First-principles data

Within r2SCAN+rVV10 with HSE06 band edges, cubic CdTe(111)B on rhombohedral RhF3(0001) is found to have a barrier height for holes going from CdTe to RhF3 of 1.19 eV and a barrier height for electrons going from RhF3 to CdTe of -0.721 eV.
Within r2SCAN+rVV10 with HSE06 band edges, tetragonal PtS(110) on tetragonal SnO2(100) is found to have a barrier height for holes going from PtS to SnO2 of 2.39 eV and a barrier height for electrons going from SnO2 to PtS of 1.10 eV.
Within r2SCAN+rVV10 with HSE06 band edges, monoclinic Pb2O3(100) on hexagonal Si3N4(10-10) is found to have a barrier height for holes going from Pb2O3 to Si3N4 of 0.222 eV and a barrier height for electrons going from Si3N4 to Pb2O3 of -3.58 eV.
Within r2SCAN+rVV10 with HSE06 band edges, rhombohedral Bi2GeTe4(0001) on rhombohedral YOF(0001) is found to have a barrier height for holes going from Bi2GeTe4 to YOF of 2.30 eV and a barrier height for electrons going from YOF to Bi2GeTe4 of -4.01 eV.